{"compound": "RuCuLa2O6", "space_group": "C2/m, #12", "method": "r2SCAN", "μ_Cu [μB]": 0.51, "μ_Ru [μB]": 1.29}
{"compound": "GaCuZr4", "space_group": "P4/mcc, #124", "method": "r2SCAN", "μ_Zr [μB]": 0.09, "μ_Cu [μB]": 0.05}